Computed values

tetragonal CdMg₃Te₄ [P4̄m2, tetragonal] by r²SCAN → n (E ⊥ c) 2.345, refractive index n_c (E ∥ c) 2.330
monoclinic Zr₆C₃N₂ [C2/m, monoclinic] by r²SCAN → average on-site force constant of Zr 254 N/m, average on-site force constant of C 217 N/m, average on-site force constant of N 172 N/m
Na(CH4ON2)Cl·H2O [C2] by r2SCAN+rVV10 → calculated electronic band gap E_g in the nonpolar reference state 4.53 eV
rhombohedral Ni₃Mg₅O₈ [R3̄m, rhombohedral] by r2SCAN+U → phonon free energy at 50 K 69 meV per atom, phonon free energy at 100 K 69 meV per atom, phonon free energy at 200 K 64 meV per atom, phonon free energy at 298 K 51 meV per atom, phonon free energy at 600 K -22 meV per atom, phonon free energy at 1000 K -174 meV per atom
monoclinic AsS₂ [P2₁, monoclinic] by r2SCAN + spin-orbit coupling → Seebeck coefficient α at 900 K without doping -328 μV K⁻¹
monoclinic SnSrS₂ [P2₁/c, monoclinic] by r2SCAN and r2SCAN+rVV10 → frequency of the highest polar LO mode 298 1/cm
hexagonal Pd₅Sr [P6/mmm, hexagonal] by r²SCAN → ħω_ph at 50% of cumulative ρ(77 K) 9.3 meV
rhombohedral SnSe₂ [R3̄m, rhombohedral], at 600 K by r2SCAN+rVV10 → ω at 50% κ_ph accumulation 53 1/cm, ω at 90% κ_ph accumulation 119 1/cm